DFT results

r2SCAN gives Ca2ZrSi3O10 (P-1) a mass per unit volume of 3.78 g/cm3 and a cohesive energy (E_coh) of 6.54 eV/atom.
r2SCAN+rVV10 predicts that LiTe2Tl (No. 122) has a mass per unit volume of 5.76 g/cm3, a decomposition energy ΔE_d (compound minus competing phases) of 67 meV per atom and a cohesive energy (E_coh) of 2.76 eV/atom.